(0 0 1)-oriented NbO4V surface (space group I4_1/a), slab thickness = 10.1 Å | PBEsol+DMFT | max. long-lived d moment (PM state) 1.933 μB | largest unscreened (instantaneous) d-shell local moment 2.145 μB
AlLaO6Pt (space group P312), neutral O vacancy defect, 27-atom host supercell | BEEF-vdW | average DOS within approximately ±0.4 eV of the Fermi level 0.603 states/eV per atom
(0 1 0)-oriented GeNiTa2 surface (space group P2_1/m), slab thickness = 5.4 Å | DFT-r2SCAN | surface formation energy 2.5 J m⁻²
MgAu5As (space group P4/mmm), Ag substituting for Au (10-fold site), 1 in 20 | DFT-r2SCAN | substitutional energy 0.0 eV
ScZrN2 (space group R-3m), (10-10) surface, 9.2 Å film | DFT-PBEsol | workfunction 4.0 eV
Bi3SbS3Te3 (space group Cm), As substituting for S (next to 3 Bi), 1 in 9 | rev-vdW-DF2 | calculated largest energy gap near the Fermi level 0.277 eV | calculated occupied-unoccupied gap 0.000 eV
MoPd2 (space group Cmcm) | DFT (LDA) | average DOS within approximately ±0.2 eV of the Fermi level 0.574 states/eV per atom
(11-20)-oriented MnO6SrTe surface (space group P312), slab thickness = 10.2 Å | DFT-PBEsol | maximum site-projected spin moment 2.468 μB
In2NNi6 (space group Fm-3m) | PBEsol+DMFT | max. long-lived d moment (PM state) 0.070 μB | largest unscreened (instantaneous) d-shell local moment 1.024 μB | QP mass enhancement 1.463
Co4IrTi (space group F-43m) | DFT-r2SCAN (remark: doubtful) | magnetic moment per atom 1.1 Bohr magnetons per atom
GaInSe2 (space group C2/m) | SCAN+rVV10 (remark: doubtful: it includes the strain energy of another functional's geometry) | formation enthalpy -0.6 eV/atom
Al2MoRh3 (space group P4/mmm), Ni atom occupying a Rh lattice site (13-fold site), 1 in every 12 substituted | DFT-HSE06 | average DOS within approximately ±0.4 eV of the Fermi level 0.284 states/eV per atom
CsKSnZn (space group P2_1/m), Ge atom occupying a Sn lattice site, 1 in every 8 substituted | TM | calculated occupied-unoccupied gap 0.145 eV
RhP3 (space group Im-3), S substituting for P, 1 in 24 | DFT-r2SCAN | average DOS within approximately ±0.4 eV of the Fermi level 0.254 states/eV per atom
BPd6Zn2, (111)-oriented film, thickness ≈ 9 Å, indices referred to the ordered cell | HSE12s (remark: doubtful) | average DOS within approximately ±0.2 eV of the Fermi level 0.184 states/eV per atom
CsCl-type RuV, Mn atom occupying a vanadium lattice site, doped with 6.25% manganese | DFT-r2SCAN (remark: doubtful: the cells may be in different spin or electronic states, so their differences needn't come from the stated change) | lattice parameter along the a axis 2.996 Å | ΔV/V (per-atom volumes) 1.010 %
(1 0 0)-oriented Au2InSb surface (space group Pmmn), slab thickness = 8.7 Å | DFT-r2SCAN (remark: doubtful: it includes the strain energy of another functional's geometry) | surface formation energy 0.7 J m⁻²
1T-niobium(IV) sulfide, Si atom occupying a S lattice site, 1 in every 18 substituted | TM | average DOS within approximately ±0.4 eV of the Fermi level 0.506 states/eV per atom
(0 0 1)-oriented CuNi surface (space group C2/m), slab thickness = 8.5 Å | DFT-r2SCAN | average DOS within approximately ±0.2 eV of the Fermi level 0.928 states/eV per atom | maximum site-projected spin moment 0.607 μB
Ni2Pd (space group Immm) | DFT-PBEsol | K0 213 GPa
Cl6GeKV (space group P312) | r2SCAN+rVV10 | maximum site-projected spin moment 2.085 μB
(1 0 1)-oriented Rh5Zn surface (space group P4/mmm), slab thickness = 5.2 Å | DFT-r2SCAN | avg. NN distance rNN 2.568 Å | separation of the film's two opposite outermost atomic planes 4.183 Å | min. internuclear distance 2.546 Å
chalcopyrite AGS (space group I-42d), Zn atom occupying an Ag lattice site, doped with 25% zinc | DFT-PBEsol | calculated largest energy gap near the Fermi level 0.685 eV | calculated occupied-unoccupied gap 0.000 eV; vs measured: undoped AgGaS2 (I-42d): band gap = 2.64 eV (300 K, direct, absorption)
S3Sb4Se3 (space group Pmc2_1), 2D sheet, 1L | HSE06@PBE (remark: doubtful) | E_vac − E_CBM 4.2 eV